Simulation summary

W₀.₆₅Pt₀.₃₅Se₂ (P6₃/mmc, #194), randomly substituted solid solution
functional: r2SCAN+rVV10
remark: The cell didn't keep the structure that is given, since its atoms moved up to 1.4 Å from their sites, so its values are those of a distorted form
formation energy: -0.38 eV/atom

CaTiSiO₅ (C2/c, #15), lithium substitutional on calcium (Li_Ca)
functional: r2SCAN with HSE06 band edges
zero phonon line (electron capture at charge 0): 3.55 eV
relaxation energy (electron capture at charge 0): 1.71 eV
mean phonon energy (electron capture at charge 0): 67 meV
lower bound on the Huang Rhys factor (electron capture at charge 0): 25.6
classical barrier to nonradiative capture (electron capture at charge 0): 0.49 eV
emission peak if radiative (electron capture at charge 0): 1.84 eV